DFT results

When CuCPS (Cm, monoclinic) is calculated with v2-sregTM, the DOS near E_F (about ±0.4 eV) is 0.131 states/eV per atom.
We ran PBEsol on In3Ag13 (Amm2, orthorhombic) (uniaxial strain ε = +2% along [100]) and found that its DOS near E_F (about ±0.4 eV) is 0.289 states/eV per atom, its strain energy E_s is 1.674 meV per atom and its uniaxial stress (tension positive) is 0.957 GPa.
We ran PBEsol on DyKO2 (R-3m, rhombohedral) and found that its net magnetic moment μ is 1.2 μ_B/atom.
When Ni2SrO3 (Cmmm, orthorhombic) is calculated with PET-OMat-S (machine-learned potential), the volume per atom is 13 Å³ per atom.
When K2HfTaO6 (P4/mmm) (P4/mmm order with 67% unlike pairs) is calculated with r2SCAN, the volume per atom is 13 Å³ per atom.
When CrVP (P-62m, hexagonal) is calculated with MACE-MPA-0 (machine-learned potential), the incompressibility is 204 GPa.
We ran PBEsol on ZnCd2Mg3Te6 (P-4m2, tetragonal) (uniaxial strain ε = +1% along [001]) and found that its strain energy E_s is 0.239 meV per atom and its uniaxial stress (tension positive) is 0.255 GPa.
We ran mTASK on C6H4ClNO (P21) (at 1 GPa) (remark: doubtful) and found that its hole effective mass (harmonic mean over directions) is 6.849 m_0.
We ran LDA+SOC on Kr (Fm-3m, cubic) (at a pressure of 2 GPa) and found that its electron effective mass is 0.40 m_0. In the lab, Kr (solid, Fm-3m) at ambient pressure shows an electron mass of 0.5 m_e (from Wannier series of methyl iodide impurity, impurity absorption spectra).
We ran PBEsol on AuGeSb (P2_13, cubic) and found that its volume per atom is 22 Å³ per atom.
We ran PBEsol on MoLiKO4 (I-4, tetragonal) and found that its volume per atom is 19 Å³ per atom.
When BeHgGeSe4 (I-4) is calculated with PET-OMAD-S (machine-learned potential), the elastic constant C44 is 33.27 GPa, the VRH Poisson's ratio is 0.264, the polycrystalline longitudinal elastic wave velocity v_l is 3.502 km s⁻¹, the speed of sound (shear waves, polycrystal) is 1.984 km s⁻¹ and the Debye temperature Θ_D from the average sound velocity is 229.5 K.
We ran PBEsol on Ba2AsH (P4/nmm, tetragonal) and found that its theoretical E_gap is 0.6 eV.
We ran PBEsol on Mg3HfTi2Ag6 (Cmmm) and found that its net magnetic moment μ is 0.2 μ_B/atom.
When Al6NiRh5 (Cmmm, orthorhombic) is calculated with SevenNet-l3i5 (machine-learned potential), the isotropic shear modulus μ (Hill approximation) is 44.12 GPa, the isotropic Young's modulus in the Voigt–Reuss–Hill (VRH) scheme is 122.9 GPa, the VRH Poisson's ratio is 0.393, the polycrystalline longitudinal elastic wave velocity v_l is 5.738 km s⁻¹, the speed of sound (shear waves, polycrystal) is 2.413 km s⁻¹ and the Debye temperature Θ_D from the average sound velocity is 341.8 K.
We ran PBEsol on NiPd3Co (Cm, monoclinic) and found that its theoretical E_gap is 0.0 eV.
We ran MACE-MPA-0 (machine-learned potential) on Ni2CoGe4 (C2/m, monoclinic) and found that its volume per atom is 14 Å³ per atom.
We ran SevenNet-0 (machine-learned potential) on YCaB2Se6 (R-3, rhombohedral) and found that its volume per atom is 27 Å³ per atom.
When Ca8Pd5AuZn2 (Fmm2) (Fmm2 order with 50% unlike pairs) is calculated with HSE06, the theoretical E_gap is 0.0 eV.
We ran r2SCAN on VRh3As4 (Pm, monoclinic) and found that its incompressibility is 152 GPa.
We ran r2SCAN on BaLi2HfSe4 (I-42m) and found that its hole effective mass (harmonic mean over directions) is 0.820 m_0.
We ran TM on C8H24Cl2CuN4O8 (P-1, triclinic) (remark: doubtful: it includes the strain energy of another functional's geometry) and found that its ΔH_f is -0.2 eV atom⁻¹.
When CuEuSH (P4/nmm, tetragonal) is calculated with Hartree-Fock, the net magnetic moment μ is 1.8 μ_B/atom.
We ran PBEsol on Sn3Pd4La2Si (P-4m2, tetragonal) and found that its incompressibility is 109 GPa.